The (11-20) face of Co3AgCu2 (#156) (film thickness 7.7 Å) was studied in DFT (PBEsol), where its electron work function equals 4.39 eV.

Within DFT (PBEsol), PtNiAl3 (P21/m) is found to have a D(E) averaged from about 0.4 eV below to about 0.4 eV above EF of 0.231 states/eV per atom.

Within PET-OMat-S (machine-learned potential), V8Pt (I4/mmm) is found to have a bulk modulus B of 190 GPa.

SrCuF4 (#140) was studied in DD-RSH-CAM, where its calculated HOMO-LUMO gap equals 11.10 eV and its maximum local spin moment equals 0.919 Bohr magnetons.